First-principles data

Task: estimate the DFT-PBEsol result for Ti substituting for Bi (TiBi) (site 1 of 2) in AlBi₂FeO₆ (R3) (1 out of 8).
Answer: substitution energy -3.4 eV

Q: What does DFT-PBE give for O substituting for N in WC-type NbN (P-6m2) (1 in 18) (remark: doubtful: it includes the strain energy of another functional's geometry)?
A: The substitution energy is -1.0 eV.

Task: estimate the SevenNet-l3i5 (machine-learned potential) result for In substituting for Sn (InSn) in Se₃SnTeZr (P3m1) (1 out of 4) (remark: doubtful: it includes the strain energy of another functional's geometry).
Answer: substitution energy 0.1 eV

Q: What does DFT-PBEsol give for Al substituting for Ge (AlGe) in GeO₄Si (C222₁) (1 out of 4)?
A: The substitution energy is -1.0 eV.